Calculated properties

YMnFeO5 (Pbam)
functional: r2SCAN+U
formation energy: -2.5 eV/atom

Ti<sub>6</sub>CTe (#166)
functional: r2SCAN meta-GGA
absorptive part of the interband relative permittivity at 3 eV: 12
absorptive part of the interband relative permittivity at 5 eV: 7.5

Cr-Al compound Cr<sub>2</sub>Al (#164)
functional: r2SCAN meta-GGA
resistivity × MFP, worst axis: 353 ×10⁻¹⁶ Ω m²

TlY(SeO<sub>4</sub>)<sub>2</sub> (#164)
functional: r2SCAN meta-GGA
band gap E<sub>g</sub> neglecting spin-orbit coupling (r2SCAN): 4.82 eV

titanium zinc aluminum nitride (Ti<sub>4</sub>ZnAlN<sub>2</sub>) (#187)
functional: r2SCAN meta-GGA
PDOS(E<sub>F</sub>) of titanium 3d orbitals per eV per atom of Ti: 0.66
PDOS(E<sub>F</sub>) of zinc 3d orbitals per eV per atom of Zn: 0.015
PDOS(E<sub>F</sub>) of aluminum 3p orbitals per eV per atom of Al: 0.051
PDOS(E<sub>F</sub>) of nitrogen 2p orbitals per eV per atom of N: 0.023

Pd<sub>8</sub>Si<sub>2</sub>Bi (#12)
functional: r2SCAN meta-GGA
real relative permittivity (n² − k²) at 633 nm: -4.6
Im(ε) at 633 nm: 18

Ba-Ni-In-Sn compound Ba<sub>2</sub>Ni<sub>4</sub>InSn (#164)
functional: r2SCAN meta-GGA
calculated band-gap energy: 0.0 eV

Cr-Fe-Rh compound Cr<sub>5</sub>FeRh<sub>6</sub> (#71)
functional: r2SCAN meta-GGA
resistivity × MFP, worst axis: 11.6 ×10⁻¹⁶ Ω m²